Computed values

r²SCAN+rVV10 predicts that polar orthorhombic (Pca21) Hf0.5Zr0.5O2 with Ga on 6.25% of the cation sites, Sc on 6.25% of the cation sites and compensating vacancies on 3.12% of the O sites (stress-free, one quasi-random Hf14Zr14Ga2Sc2O62 cell, uniform polarization reversal through the tetragonal structure) (remark: a more distorted form of the stress-free polar phase is lower; includes an atom's hop to another site) has a V‡ per cation site of 33.50 Å3 and a calculated band gap E<sub>g</sub> (at the transition state) of 4.2 eV.